Computed values

When La-substituted wurtzite GaN (16.7% cation-site substitution) (zero external stress, random alloy modelled by one Ga40La8N48 SQS) is calculated with r²SCAN+rVV10, the ECN(Ga) is 3.9, the average first-shell bond length of Ga is 1.965 Å, the ECN(La) is 4.0, the average first-shell bond length of La is 2.347 Å, the ECN(N) is 3.5 and the average first-shell bond length of N is 1.978 Å.
We ran scalar-relativistic ωB97M-V on an isolated neutral He–F atom pair (lowest-energy state found, with respect to the isolated atoms) (remark: not checked against measurements) and found that its interaction energy ΔE_int at 0.05 Å is 3830.6 eV, its interaction energy ΔE_int at 0.07 Å is 2469.7 eV, its interaction energy ΔE_int at 0.1 Å is 1502.4 eV, its interaction energy ΔE_int at 0.125 Å is 1074.3 eV, its interaction energy ΔE_int at 0.15 Å is 799.4 eV and its interaction energy ΔE_int at 0.2 Å is 473.8 eV.